## NaLaSnO4 [P4/nmm]
G0W0+BSE results
index of refraction at 589 nm (excitons included): 1.989

## BeHgMgSe3 [Imm2]
DFT (PBEsol) results
cell volume per atom: 23.5 Å^3/atom

## tetragonal AgCuMgSiSe4 [I-4, no. 82]
PBEsol+D3(BJ)-ATM results
bulk elastic modulus: 68 GPa

## monoclinic Al2In2Te3S3 [Cm, no. 8]
HSE06+D3(BJ) results
cell volume per atom: 26.2 Å^3/atom

## YWN3 [R3c], at 5 GPa
DSH+SOC results
theoretical minimum direct energy gap: 2.332 eV

## orthorhombic Al4NiRhRu2 [Pmm2, no. 25], -3% [100] uniaxial strain, lateral dimensions fixed
DFT (PBEsol) results
strain energy Es: 13.28 meV per atom
longitudinal stress in uniaxial tension (+) or compression (−): -11.38 GPa

## Ag3As11 [Cm]
r2SCAN meta-GGA results
theoretical Eg: 0.49 eV

## wurtzite aluminum monophosphide, 0.5 GPa
HSE06+BSE results
index of refraction at 589 nm (excitons included): 3.114
measured: AlP (F-43m) at ambient pressure: refractive index = 3.027 (at 506 nm, at the band gap energy)

## orthorhombic ordered W0.5Mo0.5Rh [Pmm2, no. 25]
DFT (PBEsol) results
polycrystalline longitudinal sound velocity: 6.071 km/s
transverse wave speed cT in a polycrystalline solid: 3.346 km/s
θD from elastic constants: 456.9 K

## trigonal V2SnSrO8 [P-3m1, no. 164], biaxially strained by -3% in the (11-20) plane
MACE-MPA-0 (machine-learned potential) results
strain energy Es: 10.77 meV per atom
⟨σ∥⟩ (tension positive): -3.418 GPa

## tetragonal AlIn5P6 [P-4m2, no. 115]
TPSSh results
theoretical Eg: 1.61 eV

## Tl3PS3 [R3m]
PET-OMat-S (machine-learned potential) results
bulk elastic modulus: 14 GPa